| crystal | system | method | remark | result |
|---|---|---|---|---|
| an isolated pair of neutral Ca and Ru atoms | lowest electronic state found, head-on collision, by centre-of-mass energy | scalar-relativistic r2SCAN | not checked against measurements | distance of closest approach (at 1000 eV) 0.577 Å; distance of closest approach (at 3000 eV) 0.3953 Å |
| an isolated pair of neutral S and Sb atoms | lowest electronic state found, head-on collision, by centre-of-mass energy | scalar-relativistic Hartree-Fock | not checked against measurements | distance of closest approach (at 1 eV) 1.885 Å; distance of closest approach (at 3 eV) 1.789 Å; distance of closest approach (at 10 eV) 1.612 Å; distance of closest approach (at 30 eV) 1.387 Å; distance of closest approach (at 100 eV) 1.084 Å; distance of closest approach (at 300 eV) 0.819 Å |
| an isolated pair of neutral N and O atoms | lowest electronic state found, head-on collision, by centre-of-mass energy | scalar-relativistic CCSD(T) | not checked against measurements | distance of closest approach (at 1 eV) 0.885 Å; distance of closest approach (at 3 eV) 0.861 Å; distance of closest approach (at 10 eV) 0.801 Å; distance of closest approach (at 30 eV) 0.698 Å; distance of closest approach (at 100 eV) 0.552 Å; distance of closest approach (at 300 eV) 0.4021 Å |
| two-atom system of uncharged Ne and Cd in free space | lowest electronic state found, head-on collision, by centre-of-mass energy | scalar-relativistic LDA | not checked against measurements | distance of closest approach (at 1 eV) 2.038 Å; distance of closest approach (at 3 eV) 1.761 Å; distance of closest approach (at 10 eV) 1.475 Å; distance of closest approach (at 30 eV) 1.229 Å; distance of closest approach (at 100 eV) 0.958 Å; distance of closest approach (at 300 eV) 0.711 Å |
| an isolated pair of neutral Cu and Os atoms | lowest electronic state found, head-on collision, by centre-of-mass energy | scalar-relativistic PBE0 | not checked against measurements | distance of closest approach (at 300 eV) 0.866 Å; distance of closest approach (at 1000 eV) 0.653 Å; distance of closest approach (at 3000 eV) 0.4799 Å |
| two-atom system of uncharged P and Mo in free space | lowest electronic state found, head-on collision, by centre-of-mass energy | scalar-relativistic LDA | not checked against measurements | distance of closest approach (at 1 eV) 1.618 Å; distance of closest approach (at 3 eV) 1.565 Å; distance of closest approach (at 10 eV) 1.443 Å; distance of closest approach (at 30 eV) 1.258 Å; distance of closest approach (at 100 eV) 1.008 Å; distance of closest approach (at 300 eV) 0.770 Å |
| an isolated pair of neutral Be and Au atoms | lowest electronic state found, head-on collision, by centre-of-mass energy | scalar-relativistic MP2 | not checked against measurements | distance of closest approach (at 1 eV) 1.522 Å; distance of closest approach (at 3 eV) 1.438 Å; distance of closest approach (at 10 eV) 1.270 Å; distance of closest approach (at 30 eV) 1.062 Å; distance of closest approach (at 100 eV) 0.819 Å; distance of closest approach (at 300 eV) 0.598 Å |
| two-atom system of uncharged I and Ba in free space | lowest electronic state found, head-on collision, by centre-of-mass energy | scalar-relativistic CCSD(T) | not checked against measurements | distance of closest approach (at 1 eV) 2.327 Å; distance of closest approach (at 3 eV) 2.227 Å; distance of closest approach (at 10 eV) 2.013 Å; distance of closest approach (at 30 eV) 1.730 Å; distance of closest approach (at 100 eV) 1.361 Å; distance of closest approach (at 300 eV) 1.043 Å |